{"compound": "bixbyite In2O3", "space_group": "#206", "system": "substitutional sodium on the indium site (Na_In), charge-state-specific ground-state geometry", "method": "DD-r²SCAN", "remark": "not checked against measurements", "relaxation volume in charge state -2 with the Fermi level at the valence band maximum [Å3]": 5.4, "relaxation volume ΔV_rel of the -2 charge state, Fermi energy at the conduction band edge [Å3]": -6.0, "slope of defect formation energy vs. (001) biaxial tensile strain, charge state -2, Fermi level at VBM [meV/%]": -62, "rate of change of the formation energy with uniaxial-stress tensile strain along [110], q = -2, Fermi energy at the valence band edge, lowest value over orientations [meV/%]": -29, "max. dE_f/dε over orientations (uniaxial stress ∥ [110], tensile ε > 0, q = -2, E_F = E_VBM) [meV/%]": -13}
{"compound": "monoclinic ZrO2", "system": "substitutional silicon on the zirconium site neighboring an oxygen interstitial (Si_Zr–O_i), charge-state-specific ground-state geometry", "method": "DD-r²SCAN", "remark": "not checked against measurements", "relaxation volume in charge state +1 with the Fermi level at the valence band maximum [Å3]": -0.1, "relaxation volume ΔV_rel of the +1 charge state, Fermi energy at the conduction band edge [Å3]": 0.2}
{"compound": "β-Si3N4", "system": "vacancy on the silicon sublattice (V_Si), charge-state-specific ground-state geometry", "method": "DD-r²SCAN", "remark": "not checked against measurements", "relaxation volume in charge state -2 with the Fermi level at the valence band maximum [Å3]": -1.2, "relaxation volume ΔV_rel of the -2 charge state, Fermi energy at the conduction band edge [Å3]": -5.7, "slope of defect formation energy vs. (001) biaxial tensile strain, charge state -2, Fermi level at VBM [meV/%]": 119, "rate of change of the formation energy with uniaxial-stress tensile strain along [100], q = -2, Fermi energy at the valence band edge, lowest value over orientations [meV/%]": -38, "max. dE_f/dε over orientations (uniaxial stress ∥ [100], tensile ε > 0, q = -2, E_F = E_VBM) [meV/%]": 102}
{"compound": "Pd", "space_group": "#225", "system": "N_i diffusion, at the highest-energy saddle point for 3D diffusion, N coordinated by 3 Pd", "method": "r²SCAN", "remark": "run without spin, though r2SCAN would give the crystal moments; rough, from a coarse k-mesh", "relaxation volume [Å3]": 11.0}
{"compound": "sapphire (Al2O3)", "system": "substitutional magnesium on the aluminum site (Mg_Al), charge-state-specific ground-state geometry", "method": "HSEsol", "remark": "not checked against measurements", "relaxation volume in charge state 0 [Å3]": 5.1}
{"compound": "Ti5Si3", "space_group": "#193", "system": "interstitial oxygen (O_i), lowest-energy site, O coordinated by 6 Ti", "method": "r²SCAN", "remark": "rough, from a coarse k-mesh", "relaxation volume [Å3]": -2.1}
{"compound": "ZnGaInO4", "space_group": "#10", "system": "substitutional nitrogen on the oxygen site neighboring a vacancy on the oxygen sublattice (N_O–V_O), cation-ordered supercell, global-minimum configuration found per charge state", "method": "HSE", "remark": "the pair may not be bound; not checked against measurements", "relaxation volume in charge state +2 with the Fermi level at the valence band maximum [Å3]": 10.0, "relaxation volume ΔV_rel of the +2 charge state, Fermi energy at the conduction band edge [Å3]": 17.4}
{"compound": "diamond cubic Si", "space_group": "Fd-3m", "system": "Nb on Si's site, in its lowest form at each charge", "method": "HSE", "relaxation volume in charge state +1 with the Fermi level at the valence band maximum [Å3]": 0.1, "relaxation volume ΔV_rel of the +1 charge state, Fermi energy at the conduction band edge [Å3]": -2.8, "slope of defect formation energy vs. (001) biaxial tensile strain, charge state +1, Fermi level at VBM [meV/%]": -1, "rate of change of the formation energy with uniaxial-stress tensile strain along [110], q = +1, Fermi energy at the valence band edge, lowest value over orientations [meV/%]": -58, "max. dE_f/dε over orientations (uniaxial stress ∥ [110], tensile ε > 0, q = +1, E_F = E_VBM) [meV/%]": 57}
{"compound": "IrSi", "space_group": "#62", "system": "interstitial hydrogen (H_i), lowest-energy site without ZPE, H coordinated by 2 Ir and 2 Si", "method": "r²SCAN", "remark": "rough, from a coarse k-mesh", "relaxation volume [Å3]": 2.9}
{"compound": "wurtzite AlN", "space_group": "#186", "system": "substitutional zirconium on the aluminum site neighboring a vacancy on the aluminum sublattice (Zr_Al–V_Al), charge-state-specific ground-state geometry", "method": "r²SCAN", "remark": "not checked against measurements", "relaxation volume in charge state -2 with the Fermi level at the valence band maximum [Å3]": 10.8, "relaxation volume ΔV_rel of the -2 charge state, Fermi energy at the conduction band edge [Å3]": -2.7, "slope of defect formation energy vs. (001) biaxial tensile strain, charge state -2, Fermi level at VBM [meV/%]": -644, "rate of change of the formation energy with uniaxial-stress tensile strain along [100], q = -2, Fermi energy at the valence band edge, lowest value over orientations [meV/%]": -249, "max. dE_f/dε over orientations (uniaxial stress ∥ [100], tensile ε > 0, q = -2, E_F = E_VBM) [meV/%]": -220}
{"compound": "Al", "space_group": "#225", "system": "substitutional iron (Fe_Al)", "method": "r²SCAN", "remark": "it's magnetic in only some functionals", "ΔV_rel, 216-site supercell [Å3]": -8.2, "shortest defect–Al distance [Å]": 2.76, "on-site magnetic moment of the Fe point defect, component along the net moment of the supercell [Bohr magnetons]": 2.29}
{"compound": "Mo", "space_group": "#229", "system": "interstitial argon (Ar_i), lowest-energy site, Ar coordinated by 4 Mo", "method": "r²SCAN", "remark": "rough, from a coarse k-mesh", "relaxation volume [Å3]": 21.9}
{"compound": "β-Ga2O3", "space_group": "#12", "system": "substitutional zirconium on the gallium site (Zr_Ga), charge-state-specific ground-state geometry", "method": "DD-r²SCAN", "remark": "not checked against measurements", "relaxation volume in charge state +1 with the Fermi level at the valence band maximum [Å3]": 8.5, "relaxation volume ΔV_rel of the +1 charge state, Fermi energy at the conduction band edge [Å3]": 15.7, "slope of defect formation energy vs. (001) biaxial tensile strain, charge state +1, Fermi level at VBM [meV/%]": -144, "dE^f/dε under [100] uniaxial tension, charge state +1, E_F = E_V [meV/%]": -25}
{"compound": "MgO", "space_group": "Fm-3m", "system": "interstitial F, in the lowest form on its migration path", "method": "r²SCAN", "remark": "not checked against measurements", "relaxation volume in charge state -1 with the Fermi level at the valence band maximum [Å3]": 19.2, "relaxation volume ΔV_rel of the -1 charge state, Fermi energy at the conduction band edge [Å3]": 9.4}
{"compound": "zinc-blende SiGe", "space_group": "#216", "system": "interstitial oxygen (O_i), ordered alloy, lowest-energy configuration for each charge state", "method": "HSE", "remark": "not checked against measurements", "relaxation volume in charge state 0 [Å3]": 13.1, "minimum dE_f/dε over defect orientations for biaxial tensile strain in the (001) plane, charge state 0 [meV/%]": -94, "upper bound over defect orientations of the formation energy change per unit tensile biaxial strain in the (001) plane, defect charge 0 [meV/%]": -88, "rate of change of the formation energy with uniaxial-stress tensile strain along [110], q = 0, lowest value over orientations [meV/%]": -94, "rate of change of the formation energy with uniaxial-stress tensile strain along [110], q = 0, highest value over orientations [meV/%]": 4}
{"compound": "monoclinic HfO2", "space_group": "P21/c", "system": "interstitial Au, in the lowest form on its migration path", "method": "r²SCAN", "remark": "a rival form or path lies close; not checked against measurements", "relaxation volume in charge state +3 with the Fermi level at the valence band maximum [Å3]": 14.2, "relaxation volume ΔV_rel of the +3 charge state, Fermi energy at the conduction band edge [Å3]": 16.8}
{"compound": "TaAl3", "space_group": "#139", "system": "interstitial chlorine (Cl_i), TiAl3 prototype, Pearson symbol tI8", "method": "r²SCAN", "remark": "another form has nearly the same energy", "ΔV_rel, 256-site supercell [Å3]": 26.7, "shortest defect–Al distance [Å]": 2.19}
{"compound": "Si2N2O", "space_group": "Cmc21", "system": "O on N's site next to a vacancy of Si, in its lowest form at each charge", "method": "DD-r²SCAN", "remark": "not checked against measurements", "relaxation volume in charge state +1 with the Fermi level at the valence band maximum [Å3]": -11.4, "relaxation volume ΔV_rel of the +1 charge state, Fermi energy at the conduction band edge [Å3]": -1.3, "slope of defect formation energy vs. (001) biaxial tensile strain, charge state +1, Fermi level at VBM [meV/%]": 335, "dE^f/dε under [100] uniaxial tension, charge state +1, E_F = E_V [meV/%]": 116}
{"compound": "diamond-cubic Ge", "space_group": "Fd-3m", "system": "interstitial Ti, in its lowest form at each charge", "method": "r²SCAN", "relaxation volume in charge state +1 with the Fermi level at the valence band maximum [Å3]": 14.4, "relaxation volume ΔV_rel of the +1 charge state, Fermi energy at the conduction band edge [Å3]": 21.9, "slope of defect formation energy vs. (001) biaxial tensile strain, charge state +1, Fermi level at VBM [meV/%]": -84, "dE^f/dε under [110] uniaxial tension, charge state +1, E_F = E_V [meV/%]": -41}
{"compound": "alpha-Ti", "space_group": "P63/mmc", "system": "interstitial B, in the lowest form on its migration path", "method": "RPBE", "remark": "the same calculation in PBEsol missed its lab check", "relaxation volume [Å3]": 10.1}
{"compound": "Nb", "space_group": "#229", "system": "substitutional tungsten (W_Nb)", "method": "r²SCAN", "ΔV_rel, 216-site supercell [Å3]": -2.7, "shortest defect–Nb distance [Å]": 2.82, "Bader net charge of the tungsten atom forming the defect [e]": -1.02}
{"compound": "theta-Al2Cu", "system": "substitutional magnesium on the copper site (Mg_Cu)", "method": "RPBE", "remark": "not checked against measurements", "relaxation volume [Å3]": 13.1, "slope of the defect formation energy versus biaxial strain in the (001) plane (tensile positive) [meV/%]": -89, "dE_f/dε (uniaxial stress ∥ [100], tensile ε > 0) [meV/%]": -29}
{"compound": "MoAl5", "space_group": "#167", "system": "antisite molybdenum on the aluminum sublattice (Mo_Al), crystallographic Al site with multiplicity 18 and Wyckoff letter e", "method": "r²SCAN", "ΔV_rel, 192-site supercell [Å3]": 1.9, "shortest defect–Al distance [Å]": 2.61, "off-center displacement of the Mo defect atom [Å]": 0.18}
{"compound": "W", "space_group": "Im-3m", "system": "I on W's site", "method": "r²SCAN", "ΔV_rel, 216-site supercell [Å3]": 4.8, "shortest defect–W distance [Å]": 2.79, "Bader net charge of the iodine atom forming the defect [e]": -0.57}